Computed values

Ba3P6O6N8 (P-3, No. 147) | r2SCAN meta-GGA | cv at 298 K 0.441 J g⁻¹ K⁻¹
Zr3Ni4Sb2As2 (I-42m) | r2SCAN meta-GGA | cv at 298 K 0.285 J g⁻¹ K⁻¹
Ba4P2S (Fd-3m, No. 227) | r2SCAN+rVV10 | cv at 298 K 0.262 J g⁻¹ K⁻¹
Al2SiTe (I-42d, No. 122) | r2SCAN+rVV10 | cv at 298 K 0.418 J g⁻¹ K⁻¹